r2SCAN meta-GGA predicts that a neutral ruthenium monovacancy in Ba₃Ru₂BiO₉ (space group P-3m1, no. 164) (30 atoms per supercell, pure elements as reference) has a formation energy E_f of 3.85 eV.

AM05 predicts that neutral indium on the magnesium site (site 3 of 5) in Mg₁₄InBi (space group P4/mmm, no. 123) (32 atoms per supercell, pure elements as reference) (remark: doubtful: it includes the strain energy of another functional's geometry) has a formation energy E_f of 0.01 eV.

mBEEF gives a neutral scandium monovacancy (site 2 of 3) in YSc₃In₂N₆ (space group C2, no. 5) (36 atoms per supercell, pure elements as reference) (remark: doubtful: it includes the strain energy of another functional's geometry) a formation energy E_f of 9.07 eV.

r2SCAN meta-GGA predicts that a neutral Mg vacancy (14-fold site) in Mg8LaAg4 (space group I4/mmm) (52-atom cell, from the pure elements) has a formation energy E_f of 1.19 eV.

r2SCAN+SOC gives a neutral native tantalum interstitial in TaMo₃S₇Te (space group P3m1, no. 156) (36 atoms per supercell, pure elements as reference) (remark: doubtful: it includes the strain energy of another functional's geometry) a formation energy E_f of 1.80 eV.

DFT (PBEsol) predicts that a neutral native nitrogen interstitial in ordered In₀.₁₂₅Al₀.₈₇₅N (space group Cm, no. 8) (32 atoms per supercell, pure elements as reference) (remark: doubtful: the cell isn't fully relaxed) has a formation energy E_f of 3.90 eV.

DFT (PBEsol) gives a neutral ruthenium monovacancy (next to 6 Ru, 6 Ti and 2 Zn) in Ti₅Ru₆Zn (space group Immm, no. 71) (24 atoms per supercell, pure elements as reference) a formation energy E_f of 2.15 eV.

DFT-LDA gives neutral calcium on the magnesium site in Ca₄Mg₃H₁₄ (space group P-62m, no. 189) (63 atoms per supercell, pure elements as reference) (remark: doubtful: it includes the strain energy of another functional's geometry) a formation energy E_f of -0.76 eV.

r2SCAN+D3(BJ)-ATM gives a neutral scandium monovacancy in Sc₂SbTe (space group R-3m, no. 166) (28 atoms per supercell, pure elements as reference) a formation energy E_f of 1.39 eV.

MS-B86bl predicts that a neutral carbon monovacancy (site 1 of 4) in Ti₅V₃C₄ (space group Cm, no. 8) (36 atoms per supercell, pure elements as reference) (remark: doubtful: it includes the strain energy of another functional's geometry) has a formation energy E_f of 2.53 eV.

r2SCAN meta-GGA gives a neutral zinc monovacancy (site 2 of 3) in Ir₆Zn₅Ge (space group Cmmm, no. 65) (36 atoms per supercell, pure elements as reference) a formation energy E_f of 3.00 eV.

r2SCAN+D3(BJ)-ATM predicts that a neutral tantalum monovacancy in Ta₂V₃W (space group R-3m, no. 166) (24 atoms per supercell, pure elements as reference) has a formation energy E_f of 7.15 eV.

OFR2 gives neutral hydrogen in an interstitial position in CaTaPd₆ (space group P4/mmm, no. 123) (32 atoms per supercell, pure elements as reference) (remark: doubtful: it includes the strain energy of another functional's geometry) a formation energy E_f of -0.25 eV.

DFT (PBEsol) predicts that a neutral arsenic monovacancy (site 3 of 3) in Ga₇As₆Sb (space group I-4m2, no. 119) (28 atoms per supercell, pure elements as reference) has a formation energy E_f of 2.74 eV.

DFT (PBEsol) predicts that a neutral boron monovacancy in Ta₂FeB₂ (space group P4/mbm, no. 127) (30 atoms per supercell, pure elements as reference) has a formation energy E_f of 2.69 eV.

r2SCAN meta-GGA predicts that a neutral Ge vacancy (12-fold site) in Sc10Ge4N3 (space group I4/mmm) (34-atom cell, from the pure elements) has a formation energy E_f of 3.93 eV.